Compound & Symmetry & Case & Method & Remark & Result \\
\hline
AlN (aluminum nitride) & - & Ca(Al)-Li(Al) associate, charge -2, spin 1/2, about Cs symmetry, nucleus: Al with 4 N at 1.83 to 1.90 Å, 1.83 Å from the atom with the most spin, mean of 2 alike & hybrid DFT (HSE06) & the isotropic part lacks core polarization & smallest-magnitude principal value of the ²⁷Al hyperfine tensor -28.8 MHz; intermediate-magnitude principal component of A(²⁷Al) -31.3 MHz; largest-magnitude principal component of A(²⁷Al) -31.5 MHz \\
amorphous indium zinc oxide with an atomic In:Zn ratio of 1:2 & - & O atom (bonded to 1 In and 2 Zn; to 2 In and 2 Zn without the defect; 2.23 Å from the defect) at an O vacancy (charge 0; the missing O was bonded to 2 In and 2 Zn; nearest metals Zn at 2.1 Å, Zn at 2.2 Å, In at 2.3 Å, In at 2.6 Å and Zn at 3.3 Å) & DFT (r2SCAN) & such values missed their lab check; a learned potential made the glass & ¹⁷O C_Q -4.29 MHz; electric-field-gradient (EFG) asymmetry η 0.66 \\
freestanding (111)-oriented brookite (Pbca) TiO2 film 4 cation layers thick & - & reference cell for hkl: 9.2 × 5.4 × 5.1 Å, adsorbate loading per face: 7 H2O per 74 Å² & r2SCAN+rVV10 & not checked against measurements & cation layer 1–2 spacing change vs. bulk (layer 1 at surface, avg. of both sides) 0.4 %; cation layer 2–3 spacing change vs. bulk (layer 1 at surface, avg. of both sides) -0.2 % \\
amorphous multicomponent oxide with In, Ga and Zn cations in a mole ratio of 5:1:3 & - & O atom (neighbours Zn at 1.98 Å (which has 5 O), In at 2.13 Å (6 O), In at 2.20 Å (4 O), In at 2.23 Å (6 O); 3.9 Å from the defect) at an O vacancy holding one H (charge -1; as H on metal; the missing O was bonded to 4 In; nearest metals In at 1.8 Å, In at 1.9 Å, In at 2.1 Å, In at 2.8 Å and Ga at 3.7 Å) & r2SCAN ΔSCF & not checked against measurements; a learned potential made the glass; it may ionize in a larger cell; metals trap two of the electrons, and in HSE06 such forms are almost never as stable as charge +1; without the cell's charged background, about 0.2 eV higher per unit of positive charge & oxygen 1s core-level binding energy minus its mean value in the film without defects -0.38 eV \\
OH⁻ attack on Si(SiH3)3-H (a cluster representing silicon) with Si–H cleavage in water & - & 6 added explicit waters, c(etchant) = 1 mol/L, along the associative path & B3LYP-D4/C-PCM & this method missed its lab check & increase in Gibbs energy at 25 °C across the pair of points setting the barrier in ωB97M-V 91.4 kJ/mol \\
polar orthorhombic hafnia & No. 29 & Y(Hf), charge 0, spin 1/2, about C1 symmetry, nucleus: Hf with 7 O at 2.09 to 2.21 Å, 2.13 Å from the atom with the most spin & PBEsol on HSE06 geometries & a lower, rearranged state exists; the defect's images may have set the spin's place; the electron may be partly the host's own; the isotropic part lacks core polarization & A_iso(¹⁷⁷Hf) -13.0 MHz; ¹⁷⁷Hf anisotropic hyperfine parameter b (A∥ = a + 2b) -0.37 MHz \\
ZrF4 + SiH(CH3)3 → ZrHF3 + SiF(CH3)3 (gas-phase ligand exchange) & - & - & transition-state theory with Eckart tunneling on r2SCAN-D4//ωB97X-D3(BJ) & not checked against measurements & log10 of the bimolecular rate constant in cm³/(molecule·s) at 100 °C (high-pressure limit) -25.3; log10 of the bimolecular rate constant in cm³/(molecule·s) at 200 °C (high-pressure limit) -23.0; log10 of the bimolecular rate constant in cm³/(molecule·s) at 300 °C (high-pressure limit) -21.5; log10 of the bimolecular rate constant in cm³/(molecule·s) at 400 °C (high-pressure limit) -20.4 \\
reduced-density amorphous InGaZnO4 (ρ = 5.53 g cm⁻³) & - & O atom (neighbours In at 2.16 Å (which has 6 O), Zn at 2.21 Å (5 O), In at 2.24 Å (4 O), In at 2.25 Å (6 O); 3.24 Å from the defect) at an O vacancy holding one H (charge 0; as H on metal; the missing O was bonded to 1 In, 1 Ga and 1 Zn; nearest metals Ga at 1.7 Å, Zn at 2.2 Å, In at 2.6 Å, Zn at 3.1 Å and Zn at 3.5 Å) & LAK on r2SCAN geometries & not checked against measurements; a learned potential made the glass; this form is never the stable one in HSE06 & ¹⁷O isotropic hyperfine coupling constant -50.6 MHz; smallest-magnitude principal value of the ¹⁷O hyperfine tensor -39.1 MHz; ¹⁷O hyperfine coupling A_yy (intermediate-magnitude principal value) -39.6 MHz; ¹⁷O hyperfine tensor eigenvalue of greatest magnitude -73.0 MHz \\
gas-phase protonolysis TS for WCl6 + HBr → WBrCl5 + HCl & - & reaction path with 2S+1 = 1 & ωB97X-D3(BJ) & - & imaginary frequency ν‡ (absolute value) 400 cm⁻¹; sum of Hirshfeld charges on the atoms of the first reactant -0.09 e \\
a 4-atom Mg cluster on bare β-Mo2N(001) & - & lowest form found, unreacted with the surface & r2SCAN+rVV10 & this method missed its lab check; a larger cell may hold a lower, longer shape; the slab's magnetism may be an artefact & energy released per atom when isolated adatoms aggregate into the cluster (positive if exothermic) 0.39 eV; detachment energy of one atom to an isolated adatom 0.78 eV; excess energy per atom relative to the bulk metal -0.43 eV; E_bind per atom, free-atom reference (positive = stable) 2.25 eV; ΔE of fission into supported clusters of size 2 and 2 0.84 eV \\
amorphous indium zinc oxide with an atomic In:Zn ratio of 1:1 & - & In atom (bonded to 6 O at 2.14 to 2.26 Å), pristine structure from quench run 5 & DFT (r2SCAN) & such values missed their lab check, which had only other elements; a learned potential made the glass & C_Q(¹¹⁵In) -80 MHz; electric-field-gradient (EFG) asymmetry η 0.69 \\
HfN (hafnium nitride) & No. 225 & Mg diffusing by the vacancy mechanism, substituting for Hf, as a complex with a vacant Hf site & PBEsol on r2SCAN geometries & not checked against measurements & solute–vacancy binding energy (positive = attractive) 0.02 eV \\
interstitial O near the interface of amorphous SiO2 on amorphous InGaZnO4 & - & 1.8 Å into the amorphous InGaZnO4 from interface 1, bonded to 1 In + 1 Si + 1 Zn at charge +2, bonded to 1 In + 1 Si + 1 Zn at charge -2, Fermi level at the VBM of amorphous InGaZnO4, against O2 molecules & hybrid DFT (HSE06) & one site in one model; includes a wider rearrangement of the stack; the defect moves or rebonds away from this site; not converged with the cell's size; its depth differs with its charge; not checked against measurements & E_form(q = -2) 4.66 eV \\
reaction Ir(CH2CHCHCH2)(Cp)* → Ir(cyclo[CCHCHCHCH])(CH2CHCHCH2)* + H* on Ir(211) & - & - & harmonic transition-state theory on r2SCAN+rVV10//rev-vdW-DF2 & the same calculation in rev-vdW-DF2 missed its lab check on barriers & log10 k_f(200 °C) in s⁻¹ 11.3; log10 k_f(300 °C) in s⁻¹ 11.6; log10 k_f(400 °C) in s⁻¹ 11.9 \\
ZnF2(110) with a single extra ZnF2 formula unit & - & ligand transfer F* + SiCl4 → Cl* + SiFCl3, which hands Cl to the added Zn atom (originally bonded to 5 F), A = 1.65 nm² per surface cell & r2SCAN+rVV10 & - & Bader charge on the reacting F atom in the transition state -0.78 e; Bader charge on the reacting Si atom in the transition state 3.01 e; Bader charge on the reacting Cl atom in the transition state -0.69 e \\
Al(N(CH3)2)Cl* → Al(N(CH3)2)* + Cl* on the Al/Ru-terminated RuAl(110) surface & - & - & rev-vdW-DF2 & - & breaking Al-Cl bond distance at the TS 2.54 Å; transition-state imaginary-mode wavenumber with immobile slab atoms, sign dropped 50 cm⁻¹; net atomic Bader charges summed over the adsorbate in the transition state 0.23 e; zero-point energy correction to the forward activation energy -0.01 eV \\
antimonselite (antimony triselenide) & - & Ru(Sb), Wyckoff position 4c, coordinated by 5 Se at an average distance of 2.84 Å & hybrid DFT (HSE06) & this charge state isn't settled & closest ruthenium–selenium distance, charge state +2 2.28 Å; Δr(Ru) from the lattice site, q = +2 0.48 Å; closest ruthenium–selenium distance, charge state +1 2.33 Å; Δr(Ru) from the lattice site, q = +1 0.36 Å; closest ruthenium–selenium distance, charge state 0 2.39 Å; Δr(Ru) from the lattice site, q = 0 0.27 Å \\
reaction Co(tmeda)Cl2* → Co(CH3N(CH2)CH2CH2N(CH3)CH3)Cl2* + H* on Si-terminated CoSi2(111) precovered with 8.1 H per nm² & - & 1.49 nm² cell, tmeda: tetramethylethylenediamine & optB88-vdW//rev-vdW-DF2 & the same calculation in rev-vdW-DF2 missed its lab check on clean surfaces' barriers; an adsorbed state may be short-lived; it may split as it lands; the layer has a lower arrangement that the search missed; the barrier may be far too high, as the path may not begin at the reactant's lowest pose & forward activation barrier from the adsorbed reactant 2.42 eV \\
O vacancy capturing one H in amorphous In-Sn-O (In:Sn = 5:1) & - & site-averaged value & HSE06 (relaxed in HSE06) & a learned potential made the glass; not checked against measurements; leaves out levels buried in the valence band, so may be too shallow; some of its traps are shallow in r2SCAN, and may ionise in a larger cell & filled KS defect level vs. CBM, q = -1 -0.66 eV \\
third transition state in the aqueous cleavage of the Si-Si bond of Si(OH)F-Si on an edge of a ten-atom cage cut from silicon and capped with H, as on a (100) face (a cluster model of silicon) by water (helped by NH3) & - & 3 further explicit waters, etchant at 1 mol/L, associative path; at this point: H transfer & B3LYP-D4/C-PCM & - & Si–Si distance to the leaving group 4.176 Å; imaginary frequency (absolute value) 946 cm⁻¹ \\
CO adsorbed on Co(0001), with a full layer of H in fcc hollows & - & coverage 1.19 per nm², intact & rev-vdW-DF2 & not checked against measurements & adsorption energy, negative when adsorption is favourable -0.90 eV \\
GaN (gallium nitride) & - & Mn(Ga)-V(N) associate, overall spin moment 5 μB when the defect charge is 0, 4 μB when it is -1 & DFT (r2SCAN) & this method missed its lab check & charge-state transition level (0/-) referenced to the VBM 2.31 eV; charge-state transition level (0/-) under the CBM 0.06 eV \\
zinc-blende InP & F-43m & Cd on In's site next to Cd on In's site, charge -1, spin 1/2, about C2v symmetry, nucleus: In with 4 P at 2.54 to 2.57 Å, 4.88 Å from the atom with the most spin, mean of 4 alike & hybrid DFT (HSE06) & probably depends on the cell's size; the isotropic part lacks core polarization & ¹¹⁵In HFC tensor principal value closest to zero -31.5 MHz; ¹¹⁵In A-tensor principal component (middle in magnitude) -32.1 MHz; ¹¹⁵In hyperfine A-tensor eigenvalue with the largest absolute value -33.8 MHz \\
oxidative addition (OA) saddle point of the gas-phase reaction Mo(CH2CHCHCH2)2 + H2O → MoH(CH2CHCHCH2)2(OH) & - & on the triplet surface & ωB97X-D3(BJ) & - & imaginary frequency ν‡ (absolute value) 522 cm⁻¹; sum of Hirshfeld charges on the atoms of the first reactant 0.14 e; α minus β electron population on the first reactant's atoms 1.29 \\
cubic yttrium sesquioxide & - & substitutional Mn impurity at the Y site, charge +1, spin 3/2, on the Y site with 6 O at a mean 2.28 Å, about S6 symmetry & r2SCAN on HSE06 geometries & - & sum of Mn atomic spin populations 3.02 electrons; sum of O atomic spin populations -0.04 electrons; sum of Y atomic spin populations 0.02 electrons \\
Al/P co-substituted Pca2₁ Hf0.5Zr0.5O2 (Al on 6.25% of cation sites, P on 6.25% of cation sites) & - & unstressed, disorder represented by a single Hf14Zr14Al2P2O64 quasirandom cell & r2SCAN+rVV10 & not checked against measurements; uncertain, as one strain is very soft & Hill bulk modulus, B_H 188 GPa; Hill average of the shear modulus, μ_H 87 GPa \\
clean Si0.5Ge0.5(001)-2×1 slab & - & band of the antisymmetric deformation of GeH3 bonded to Si (2 modes per cell) at the reacting site after the step GeH4(g) → GeH3* + H* (at the two atoms of one dimer (bare Si and bare Si)), A_cell = 2.5 nm² & DFT (PBEsol) & not checked against measurements; the product may have lower forms & out-of-plane IR intensity per cell 1.1 km/mol \\
amorphous multicomponent oxide with In, Ga and Zn cations in a mole ratio of 2:3:1 & - & O atom (neighbours Ga at 1.87 Å (which has 4 O), In at 2.15 Å (5 O), In at 2.18 Å (6 O); 2.6 Å from the defect) at an O vacancy (charge +2; the missing O was bonded to 1 In and 2 Ga; nearest metals Ga at 2.2 Å, In at 2.3 Å, Ga at 2.4 Å, Ga at 3.4 Å and Zn at 3.5 Å) & r2SCAN with half a core hole & such values missed their lab check; a learned potential made the glass & O K-edge absorption onset shift relative to the same atom without the defect 0.24 eV; shift in the center of gravity of the O K-edge absorption relative to the same atom without the defect -0.33 eV \\
Q³ α-cristobalite SiO2(101) surface (4.9 SiOH nm⁻²) & - & band of the O-H stretch of OH bonded to Ru and Si (one mode per cell) at the reacting site before the step O-Ru(C5H5)* + H2O → O-Ru(OH)* + CpH (earlier: RuCp2 binds at O-H and loses Cp as CpH), A_cell = 1.6 nm² & r2SCAN+rVV10 & such values missed their lab check in r2SCAN+rVV10 & vibrational frequency in the harmonic approximation 3787 cm⁻¹; Morse estimate of the anharmonic vibrational wave number 3602 cm⁻¹; harmonic frequency with H replaced by D 2756 cm⁻¹ \\
gas-phase reaction ZrCl4 + PH3 → Zr(PH2)Cl3 + HCl & - & - & PBE0-D3(BJ)//ωB97X-D3(BJ) & the same calculation in ωB97M-V missed its lab check on transition metals' reaction enthalpies & 298 K reaction enthalpy 135.2 kJ/mol \\
ordered Hf0.5Zr0.5O2 & No. 7 & W(Hf)-V(Hf) associate, polar orthorhombic phase, Hf and Zr in alternate (001) planes, charge -1, spin 1/2, about C1 symmetry, nucleus: Hf with 7 O at 2.02 to 2.26 Å, 2.12 Å from the atom with the most spin & DD-PBE0 on HSE06 geometries & this charge is never the stable one; the isotropic part lacks core polarization & A_iso(¹⁷⁷Hf) -20.7 MHz; ¹⁷⁷Hf anisotropic hyperfine parameter b (A∥ = a + 2b) 0.84 MHz \\
cubic boron arsenide & - & V(As), defect charge of +1 & DFT (r2SCAN) & such values missed their lab check, which had only other elements; metastable, as the same atoms form a lower defect; the neighbour's shift is probably too high; one k-point can split like atoms by about 0.3 eV & initial-state B 1s core-level binding energy shift relative to the pristine crystal, averaged over 3 atoms at 2.2 Å from the defect center (lower value of 2 inequivalent site types at that distance) 0.81 eV \\